According to HSE, o-MAX TiMo$_{2}$AlC$_{2}$ (remark: doubtful: it includes the strain energy of another functional's geometry) has an E$_{form}$ of -0.54 eV per atom.
According to PET-OMat-S (machine-learned potential), MgLaNi$_{2}$Ga$_{2}$ [#164] has an E$_{form}$ of -0.48 eV per atom.
At the r²SCAN level, NbIrIn [#189] shows an E$_{form}$ of -0.36 eV per atom.
According to GGA-PBEsol, SrCa$_{3}$Pd$_{4}$Ag$_{4}$ [#25] has an E$_{form}$ of -0.50 eV per atom.